We ran PBEsol ΔSCF on r2SCAN+rVV10 geometries on a surface Rh atom (bonded to 9 Rh, and to Al of the adsorbate; level with the adsorbate-free surface's top heavy atom) beside the adsorbed product of the step AlMe3 → AlMe2* + Me* on clean Rh(111) surface (θ = 1.01 nm⁻²) (remark: its lab check passed, but had no case like this; the product may have lower forms) and found that its core-level Rh 3d5/2 binding energy (from the Fermi level, calibrated to one measured line) is 306.83 eV and its core-level Rh 3d5/2 binding-energy shift (relative to the substrate's own line) is -0.39 eV.